compound, space group, theory, compression modulus [GPa]
BaSrOs2O6, P4/mmm, DFT (r2SCAN), 199
Rb4F7, I23, DFT (r2SCAN), 26
Be10B3C2, I4/mmm, DFT (r2SCAN), 168
LiGdS2, R-3m, DFT (r2SCAN), 49